{"formula": "ferroelectric orthorhombic phase of ZrO₂ with 6.25% Ce on cation sites, the dopants filling neighbouring cation layers perpendicular to [010] one after another", "case": "no external stress, supercell composition Zr₃₀Ce₂O₆₄", "xc": "r²SCAN+rVV10", "remark": "not checked against measurements", "Hill-averaged bulk modulus [GPa]": 208, "G_H [GPa]": 105}